Simulation summary

Task: estimate the DFT-r2SCAN result for Ag12 Mg3 Zn1 (P4/mmm, tetragonal).
Answer: unscreened plasma energy of free electrons 8.19 eV, least unscreened plasma energy over polarisations 7.95 eV, lowest plasmon 7.29 eV, plasmonic quality −ε1/ε2 at 633 nm 9.7, sunlight absorbed by an opaque piece 12 % and daylight through a 10 nm film 61 %

Task: estimate the DFT-r2SCAN result for LaMg3Al8 (P3m1).
Answer: unscreened plasma energy of free electrons 4.31 eV, least unscreened plasma energy over polarisations 3.24 eV, lowest plasmon 13.92 eV, plasmonic quality −ε1/ε2 at 633 nm 0.64, sunlight absorbed by an opaque piece 23 % and daylight through a 10 nm film 12 %